Calculated properties

Formula; Space group; Method; Result
BaNi2Al; P2/m; DFT (r2SCAN); formation energy -0.33 eV per atom
Cd6TeSe5; Pmm2; r2SCAN+rVV10; formation energy -0.69 eV per atom
molybdenum silver carbide (Mo6AgC); I4mm; DFT (r2SCAN); "ρ_calc 9.71 g/cm3; signed distance to the hull of all other phases (positive above) 338 meV/atom; E_coh per atom 5.25 eV per atom; density of states at the Fermi level 0.72 per eV per atom"
niobium vanadium sulfide (Nb2VS9); P2_1/m; r2SCAN+rVV10; calculated E_gap 0.00 eV
NiPd2O5; C2/m; r2SCAN+U; formation energy -0.68 eV per atom
W-Mo-Co compound W3Mo4Co; Im-3m; DFT (r2SCAN); total magnetic moment per atom 0.33 μ_B/atom
Mg3IrO6; Ia-3; DFT (r2SCAN); "maximum magnetic moment on an individual atom 1.14 Bohr magnetons; magnetization 0.00 T; energy advantage of parallel spin alignment over the best alternative arrangement -73 meV per magnetic atom"
calcium manganese titanium nitride (CaMnTiN3); C2/c; DFT (r2SCAN); "ρ_calc 4.43 g/cm3; signed distance to the hull of all other phases (positive above) -8 meV/atom; E_coh per atom 5.36 eV per atom"